First-principles data

α-cristobalite SiO2(101) with 4.9 Q³ silanols/nm², C atom (in C2H2; bonded to H and C, and to Si of the surface) of reacted C2H2 (turned into C2H3O (with OH from the slab, on Si)), at a coverage of 0.61/nm² by r2SCAN ΔSCF on r2SCAN+rVV10 geometries (remark: not checked against measurements; other products may be lower) -> shift in carbon 1s binding energy from that of carbon bonded to hydrogen and carbon in C2H2 vapor -1.81 eV, initial-state part of the C 1s shift (relative to C bonded to H and C in gaseous C2H2) -0.10 eV, final-state (screening) part of the C 1s shift (relative to C bonded to H and C in gaseous C2H2) -1.71 eV
glassy InGaZnO4, O atom (neighbours Ga at 1.85 Å (which has 4 O), In at 2.05 Å (5 O), Zn at 2.09 Å (5 O); 2.68 Å from the defect) at an O vacancy (charge +2; the missing O was bonded to 1 In, 1 Ga and 1 Zn; nearest metals Ga at 2.3 Å, In at 2.5 Å, Zn at 2.7 Å, Ga at 2.7 Å and Ga at 3.2 Å) by r2SCAN (remark: such values missed their lab check; a learned potential made the glass) -> electric quadrupole coupling constant C_Q of the O-17 nucleus 5.95 MHz, EFG tensor asymmetry 0.41